Relaxed structures from a DFT study of MoCl5 adsorbed on Mo(110) precovered with 14.3 Al per nm²

They can include metastable forms and reference structures, such as a clean host or a free molecule. Learned potentials proposed many of the starting structures, and made any amorphous part.

A slab (Al16Cl5Mo65, net moment 0.4 μB), relaxed in rev-vdW-DF2 with the first 32 atoms held:
86
Lattice="10.9074 0 0 -3.6358 10.2836 0 0 0 27.5" pbc="T T F"
Mo 0 0 6
Mo 2.727 0 6
Mo 5.454 0 6
Mo 8.181 0 6
Mo -0.909 2.571 6
Mo 1.818 2.571 6
Mo 4.545 2.571 6
Mo 7.272 2.571 6
Mo -1.818 5.142 6
Mo 0.909 5.142 6
Mo 3.636 5.142 6
Mo 6.363 5.142 6
Mo -2.727 7.713 6
Mo 0 7.713 6
Mo 2.727 7.713 6
Mo 5.454 7.713 6
Mo 0.909 1.285 8.226
Mo 3.636 1.285 8.226
Mo 6.363 1.285 8.226
Mo 9.089 1.285 8.226
Mo 0 3.856 8.226
Mo 2.727 3.856 8.226
Mo 5.454 3.856 8.226
Mo 8.181 3.856 8.226
Mo -0.909 6.427 8.226
Mo 1.818 6.427 8.226
Mo 4.545 6.427 8.226
Mo 7.272 6.427 8.226
Mo -1.818 8.998 8.226
Mo 0.909 8.998 8.226
Mo 3.636 8.998 8.226
Mo 6.363 8.998 8.226
Mo 0.008 0.005 10.445
Mo 8.16 0.012 10.446
Mo -1.81 5.142 10.443
Mo 6.353 5.143 10.431
Mo 2.711 7.727 10.443
Mo 5.427 7.727 10.418
Mo 8.178 7.717 10.428
Mo 2.732 0.002 10.487
Mo 5.453 0.008 10.466
Mo -0.892 2.571 10.457
Mo 1.824 2.568 10.49
Mo 4.545 2.57 10.493
Mo 7.262 2.582 10.45
Mo 0.914 5.128 10.472
Mo 3.627 5.131 10.456
Mo -0.006 7.712 10.457
Mo 9.096 1.312 12.596
Mo 8.21 3.897 12.624
Mo 1.796 6.412 12.619
Mo 7.227 6.445 12.59
Mo 4.511 6.459 12.592
Mo 6.335 9.013 12.593
Mo 0.932 1.256 12.745
Mo 3.664 1.284 12.696
Mo 6.387 1.321 12.724
Mo 0.032 3.833 12.71
Mo 5.472 3.889 12.706
Mo -0.919 6.401 12.671
Mo -1.843 8.952 12.671
Mo 0.894 8.965 12.721
Mo 3.617 9.028 12.685
Mo 2.761 3.846 12.773
Al 7.734 2.453 14.827
Al -2.481 7.304 14.839
Al 3.004 7.502 14.793
Al 5.707 7.522 14.803
Al -0.714 9.938 14.787
Al 4.855 10.133 14.785
Al -0.573 2.146 14.876
Al 2.226 2.226 14.948
Al 4.979 2.461 14.919
Al 1.406 4.952 14.915
Al 6.854 5.005 14.861
Al 4.133 5.091 14.873
Al 0.31 7.368 14.884
Al -3.398 9.836 14.876
Al 1.977 10.165 14.877
Al -1.323 4.795 14.955
Mo 3.951 0.81 16.827
Cl -0.287 8.454 16.932
Cl 2.592 10.032 17.104
Cl 1.796 2.143 17.172
Cl 4.992 3.019 17.198
Cl 3.851 0.546 19.17

A slab (Al16Cl5Mo65, net moment 0.4 μB), relaxed in rev-vdW-DF2 with the first 32 atoms held:
86
Lattice="10.9074 0 0 -3.6358 10.2836 0 0 0 27.5" pbc="T T F"
Mo 0 0 6
Mo 2.727 0 6
Mo 5.454 0 6
Mo 8.181 0 6
Mo -0.909 2.571 6
Mo 1.818 2.571 6
Mo 4.545 2.571 6
Mo 7.272 2.571 6
Mo -1.818 5.142 6
Mo 0.909 5.142 6
Mo 3.636 5.142 6
Mo 6.363 5.142 6
Mo -2.727 7.713 6
Mo 0 7.713 6
Mo 2.727 7.713 6
Mo 5.454 7.713 6
Mo 0.909 1.285 8.226
Mo 3.636 1.285 8.226
Mo 6.363 1.285 8.226
Mo 9.089 1.285 8.226
Mo 0 3.856 8.226
Mo 2.727 3.856 8.226
Mo 5.454 3.856 8.226
Mo 8.181 3.856 8.226
Mo -0.909 6.427 8.226
Mo 1.818 6.427 8.226
Mo 4.545 6.427 8.226
Mo 7.272 6.427 8.226
Mo -1.818 8.998 8.226
Mo 0.909 8.998 8.226
Mo 3.636 8.998 8.226
Mo 6.363 8.998 8.226
Mo 2.712 0.01 10.441
Mo 5.438 0.024 10.432
Mo 8.172 0.007 10.423
Mo 10.894 0.007 10.438
Mo 0.002 7.704 10.45
Mo 2.72 7.713 10.439
Mo 5.454 7.7 10.438
Mo -0.91 2.579 10.486
Mo 1.814 2.575 10.467
Mo 4.524 2.58 10.451
Mo 7.27 2.579 10.456
Mo -1.812 5.142 10.486
Mo 0.908 5.142 10.495
Mo 3.628 5.147 10.464
Mo 6.38 5.144 10.461
Mo -2.715 7.699 10.46
Mo 6.331 1.298 12.635
Mo 5.441 3.865 12.61
Mo 4.576 6.443 12.648
Mo -1.836 9.001 12.603
Mo 0.897 9.038 12.603
Mo 3.609 9.005 12.594
Mo 6.345 8.974 12.602
Mo 0.9 1.264 12.693
Mo 3.61 1.308 12.679
Mo 9.051 1.256 12.677
Mo 0.02 3.84 12.689
Mo 2.722 3.875 12.742
Mo 7.312 6.421 12.704
Mo 1.845 6.454 12.715
Mo 8.183 3.831 12.755
Mo -0.867 6.428 12.762
Al -0.687 2.183 14.801
Al 4.798 2.376 14.831
Al 6.638 4.815 14.828
Al 4.016 4.957 14.847
Al -3.361 9.927 14.827
Al 4.868 9.898 14.805
Al -0.636 10.073 14.795
Al 7.513 2.226 14.913
Al 1.94 2.433 14.928
Al -1.463 4.836 14.892
Al 1.233 5.05 14.915
Al 5.982 7.432 14.915
Al -2.178 7.56 14.906
Al 3.241 7.583 14.882
Al 0.53 7.686 14.879
Al 2.114 10.077 14.857
Mo -0.064 3.637 16.829
Cl 8.615 2.209 17.029
Cl -1.818 5.448 17.089
Cl 1.871 2.005 17.163
Cl 1.732 5.307 17.197
Cl -0.217 3.487 19.185

A slab (Al16Cl5Mo65, net moment 2.9 μB), relaxed in rev-vdW-DF2 with the first 32 atoms held:
86
Lattice="10.9074 0 0 -3.6358 10.2836 0 0 0 27.5" pbc="T T F"
Mo 0 0 6
Mo 2.727 0 6
Mo 5.454 0 6
Mo 8.181 0 6
Mo -0.909 2.571 6
Mo 1.818 2.571 6
Mo 4.545 2.571 6
Mo 7.272 2.571 6
Mo -1.818 5.142 6
Mo 0.909 5.142 6
Mo 3.636 5.142 6
Mo 6.363 5.142 6
Mo -2.727 7.713 6
Mo 0 7.713 6
Mo 2.727 7.713 6
Mo 5.454 7.713 6
Mo 0.909 1.285 8.226
Mo 3.636 1.285 8.226
Mo 6.363 1.285 8.226
Mo 9.089 1.285 8.226
Mo 0 3.856 8.226
Mo 2.727 3.856 8.226
Mo 5.454 3.856 8.226
Mo 8.181 3.856 8.226
Mo -0.909 6.427 8.226
Mo 1.818 6.427 8.226
Mo 4.545 6.427 8.226
Mo 7.272 6.427 8.226
Mo -1.818 8.998 8.226
Mo 0.909 8.998 8.226
Mo 3.636 8.998 8.226
Mo 6.363 8.998 8.226
Mo 2.713 0.017 10.435
Mo 10.886 0.015 10.444
Mo 0.914 5.141 10.444
Mo -0.003 7.715 10.42
Mo 2.73 7.708 10.444
Mo 8.16 7.72 10.435
Mo 8.163 0.007 10.46
Mo 1.817 2.576 10.457
Mo 4.555 2.568 10.476
Mo 7.267 2.574 10.493
Mo 9.986 2.586 10.46
Mo -1.816 5.148 10.453
Mo 3.653 5.13 10.469
Mo 6.369 5.134 10.476
Mo 5.449 7.712 10.457
Mo 1.812 10.28 10.453
Mo 0.885 1.302 12.629
Mo -0.899 6.486 12.583
Mo -1.85 9.021 12.635
Mo 0.857 8.969 12.583
Mo 6.339 9.016 12.629
Mo 6.326 1.216 12.705
Mo 3.615 1.274 12.689
Mo 9.081 1.291 12.728
Mo 2.744 3.845 12.653
Mo 0.029 3.873 12.69
Mo 8.234 3.914 12.705
Mo 1.837 6.414 12.662
Mo 4.561 6.415 12.653
Mo 7.275 6.451 12.689
Mo 3.63 8.965 12.69
Mo 5.496 3.826 12.79
Al 7.528 2.39 14.705
Al 2.111 2.235 14.835
Al -1.278 5.09 14.808
Al 5.868 7.549 14.835
Al 2.047 9.791 14.808
Al -3.319 10.06 14.839
Al -0.602 2.365 14.875
Al 1.395 4.847 14.931
Al 4.041 4.855 14.853
Al 0.435 7.405 14.858
Al 3.167 7.352 14.931
Al -2.305 7.537 14.873
Al -0.603 9.945 14.873
Al 4.841 10.064 14.875
Al 4.903 2.17 14.96
Al 6.86 4.938 14.96
Cl 7.871 0.069 17.113
Cl 9.83 2.84 17.113
Cl 4.896 2.156 17.273
Mo 7.349 2.516 17.33
Cl 6.871 4.948 17.273
Cl 7.527 2.391 19.673

A slab (Al16Cl5Mo65, net moment 0.4 μB), relaxed in rev-vdW-DF2 with the first 32 atoms held:
86
Lattice="10.9074 0 0 -3.6358 10.2836 0 0 0 27.5" pbc="T T F"
Mo 0 0 6
Mo 2.727 0 6
Mo 5.454 0 6
Mo 8.181 0 6
Mo -0.909 2.571 6
Mo 1.818 2.571 6
Mo 4.545 2.571 6
Mo 7.272 2.571 6
Mo -1.818 5.142 6
Mo 0.909 5.142 6
Mo 3.636 5.142 6
Mo 6.363 5.142 6
Mo -2.727 7.713 6
Mo 0 7.713 6
Mo 2.727 7.713 6
Mo 5.454 7.713 6
Mo 0.909 1.285 8.226
Mo 3.636 1.285 8.226
Mo 6.363 1.285 8.226
Mo 9.089 1.285 8.226
Mo 0 3.856 8.226
Mo 2.727 3.856 8.226
Mo 5.454 3.856 8.226
Mo 8.181 3.856 8.226
Mo -0.909 6.427 8.226
Mo 1.818 6.427 8.226
Mo 4.545 6.427 8.226
Mo 7.272 6.427 8.226
Mo -1.818 8.998 8.226
Mo 0.909 8.998 8.226
Mo 3.636 8.998 8.226
Mo 6.363 8.998 8.226
Mo -0.907 2.564 10.443
Mo 4.542 2.561 10.445
Mo 7.266 2.572 10.428
Mo 0.895 5.147 10.45
Mo -1.822 5.151 10.431
Mo 3.618 5.158 10.446
Mo 6.34 5.162 10.418
Mo 5.434 7.723 10.443
Mo 0.015 0 10.473
Mo 8.179 0.005 10.457
Mo 1.823 2.555 10.457
Mo -2.72 7.725 10.456
Mo 0 7.713 10.493
Mo 2.719 7.711 10.466
Mo -0.904 10.279 10.49
Mo 1.817 10.278 10.488
Mo -0.029 3.815 12.625
Mo 2.704 3.842 12.596
Mo 5.431 3.877 12.592
Mo 8.149 3.892 12.59
Mo 7.229 6.448 12.591
Mo 6.37 9.024 12.62
Mo 0.942 1.264 12.711
Mo 3.671 1.274 12.745
Mo 6.398 1.325 12.67
Mo 9.112 1.303 12.671
Mo -0.934 6.4 12.705
Mo 1.792 6.393 12.724
Mo 4.51 6.435 12.685
Mo 0.92 8.972 12.695
Mo 3.662 9.023 12.722
Mo -1.797 8.969 12.775
Al 7.74 2.474 14.839
Al 1.174 4.747 14.827
Al 3.883 4.899 14.786
Al 6.629 4.965 14.803
Al 5.743 7.52 14.792
Al 2.211 10.214 14.788
Al 2.332 2.397 14.875
Al 5.047 2.494 14.875
Al -1.525 4.725 14.861
Al -2.516 7.258 14.874
Al 0.245 7.342 14.917
Al 2.891 7.602 14.879
Al -3.29 9.878 14.916
Al -0.446 10.016 14.948
Al 4.975 10.105 14.884
Al -0.417 2.22 14.955
Mo 1.459 8.863 16.829
Cl 7.388 0.024 16.934
Cl 3.213 7.065 17.106
Cl 3.124 0.168 17.172
Cl -0.277 7.147 17.197
Cl 1.676 9.047 19.17

A slab (Al16Cl5Mo65, net moment 0.4 μB), relaxed in rev-vdW-DF2 with the first 32 atoms held:
86
Lattice="10.9074 0 0 -3.6358 10.2836 0 0 0 27.5" pbc="T T F"
Mo 0 0 6
Mo 2.727 0 6
Mo 5.454 0 6
Mo 8.181 0 6
Mo -0.909 2.571 6
Mo 1.818 2.571 6
Mo 4.545 2.571 6
Mo 7.272 2.571 6
Mo -1.818 5.142 6
Mo 0.909 5.142 6
Mo 3.636 5.142 6
Mo 6.363 5.142 6
Mo -2.727 7.713 6
Mo 0 7.713 6
Mo 2.727 7.713 6
Mo 5.454 7.713 6
Mo 0.909 1.285 8.226
Mo 3.636 1.285 8.226
Mo 6.363 1.285 8.226
Mo 9.089 1.285 8.226
Mo 0 3.856 8.226
Mo 2.727 3.856 8.226
Mo 5.454 3.856 8.226
Mo 8.181 3.856 8.226
Mo -0.909 6.427 8.226
Mo 1.818 6.427 8.226
Mo 4.545 6.427 8.226
Mo 7.272 6.427 8.226
Mo -1.818 8.998 8.226
Mo 0.909 8.998 8.226
Mo 3.636 8.998 8.226
Mo 6.363 8.998 8.226
Mo 0.009 0.001 10.449
Mo 8.166 0.011 10.441
Mo 7.26 2.582 10.438
Mo -1.806 5.146 10.438
Mo 6.353 5.148 10.423
Mo -2.729 7.72 10.438
Mo 5.426 7.72 10.432
Mo 2.726 0.001 10.495
Mo 5.448 0.002 10.467
Mo -0.892 2.565 10.46
Mo 1.82 2.565 10.486
Mo 4.537 2.569 10.487
Mo 0.913 5.125 10.461
Mo 3.627 5.14 10.456
Mo -0.007 7.719 10.464
Mo 2.711 7.729 10.451
Mo 9.081 1.302 12.603
Mo 8.199 3.882 12.602
Mo -0.914 6.393 12.647
Mo 1.805 6.436 12.61
Mo 4.523 6.453 12.635
Mo 7.257 6.451 12.595
Mo 6.322 8.996 12.603
Mo 3.659 1.272 12.692
Mo 6.381 1.302 12.692
Mo 0.02 3.821 12.703
Mo 5.469 3.903 12.677
Mo -1.834 8.964 12.715
Mo 0.89 8.995 12.743
Mo 3.606 9.016 12.679
Mo 0.923 1.247 12.76
Mo 2.752 3.862 12.755
Al 7.7 2.434 14.827
Al 4.988 2.494 14.801
Al 1.308 4.989 14.827
Al 6.832 4.967 14.805
Al 0.3 7.414 14.847
Al 2.993 7.541 14.83
Al 4.832 10.099 14.794
Al -0.582 2.108 14.904
Al 2.225 2.335 14.892
Al -1.378 4.74 14.915
Al 4.039 5.031 14.913
Al -2.434 7.274 14.881
Al 5.744 7.505 14.857
Al -3.435 9.797 14.879
Al -0.716 10.006 14.917
Al 1.986 10.217 14.926
Mo 3.825 1.416 16.827
Cl 4.421 3.998 17.025
Cl 1.532 2.463 17.089
Cl 6.015 0.142 17.159
Cl -0.768 9.439 17.197
Cl 3.917 1.61 19.183
